formula, space group, case, functional, remark, surface energy [J/m²]
Cr7V, I4/mmm, "(100) slab, 6.0-Å-thick slab", vdW-DF2, doubtful: it includes the strain energy of another functional's geometry, 2.76